Computed values

crystal; symmetry; system; functional; remark; only stable charge state [e]
zincblende InAs; -; Y substitutional on In (Y(In)); DD-RSH-CAM; this method missed its lab check; 0.00
alpha-GeTe; R3m; Si on Ge's site; r²SCAN+rVV10 with HSE06 band edges; this method missed its lab check; 0.00
alpha-Sb2Te3; -; As substitutional on Sb (As(Sb)); HSE06; this method missed its lab check; 0.00
As2Se3; C2/m; Ga on As's site, on the 4i site with 6 Se neighbours at a mean 2.68 Å; DD-RSH-CAM; "a further charge may be stable; this method missed its lab check"; 0.00
2H-MoS2; P6_3/mmc, #194; Ar in an interstitial position (Ar(i)); HSE06; "a lower state may be missing; this method missed its lab check"; 0.00
α-SnO; -; Cd substitutional on Sn (Cd(Sn)); DD-RSH-CAM; this method missed its lab check; 0.00
4H-SiC; -; Sn substitutional on Si (Sn(Si)), Wyckoff 2b site, 4-fold coordinated by C, mean neighbour distance 1.89 Å; DD-RSH-CAM; -; 0.00
wurtzite InN; P6_3mc, #186; C substitutional on N (C(N)); r²SCAN with HSE06 band edges; "a further charge may be stable; this method missed its lab check"; 0.00
HfO2; Pca21; Br on O's site, on the 4a site with 3 Hf + 1 O neighbours at a mean 2.21 Å; r²SCAN with HSE06 band edges; "the carriers may be the host's own; a further charge may be stable; this method missed its lab check"; 1
GeSi3; P-4m2, #115; O in an interstitial position (O(i)), ordered alloy; HSE06; "a further charge may be stable; a lower state may be missing; this method missed its lab check"; 0.00
diamond-cubic Ge; Fd-3m, #227; Pd in an interstitial position (Pd(i)); HSE06; "a lower state may be missing; a further charge may be stable; this method missed its lab check"; 0.00
2H-WS2; -; Se substitutional on S (Se(S)); DD-RSH-CAM; -; 0.00
α-Si3N4; -; K in an interstitial position (K(i)); HSE06; "the carriers may be the host's own; a lower state may be missing; a further charge may be stable; this method missed its lab check"; 1
wurtzite CdSe; -; S substitutional on Se (S(Se)); DD-RSH-CAM; -; 0.00
AlSb; F-43m; Ga on Al's site; DD-RSH-CAM; -; 0.00
wurtzite CdS; -; Ni substitutional on Cd (Ni(Cd)); HSE06; this method missed its lab check; 0.00
diamond cubic Si; Fd-3m, #227; O in an interstitial position (O(i)); DD-RSH-CAM; "a further charge may be stable; a lower state may be missing; this method missed its lab check"; 0.00
ZnInGaO4; R3m, #160; Sc substitutional on Ga (Sc(Ga)); HSE06; a further charge may be stable; 0.00
ceria (CeO2); -; Nb substitutional on Ce (Nb(Ce)); r²SCAN with HSE06 band edges; "a further charge may be stable; this method missed its lab check"; 1
GaAl7N8; Cm, #8; In substitutional on Ga (In(Ga)), ordered alloy; HSE06; -; 0.00
FeSi-type RuSi; -; O in an interstitial position (O(i)); r²SCAN with HSE06 band edges; "a further charge may be stable; a lower state may be missing; this method missed its lab check"; 0.00
B3 AlAs; -; P substitutional on As (P(As)); HSE06; -; 0.00
beta-MoSi2; P6_222, #180; Ni in an interstitial position (Ni(i)); r²SCAN with HSE06 band edges; "a lower state may be missing; this method missed its lab check"; 0.00
CuAu-ordered GaAlAs2; P-4m2, #115; P substitutional on As (P(As)), ordered alloy; DD-RSH-CAM; -; 0.00